{"compound": "amorphous InGaZnO4 (a-InGaZnO4)", "system": "O atom (bonded to 2 In and 1 Ga at 1.85 to 2.13 Å), defect-free, quenched sample 7", "method": "r²SCAN with semicore states", "remark": "such values missed their lab check; a learned potential made the glass", "quadrupole coupling C_Q of ¹⁷O [MHz]": 5.22}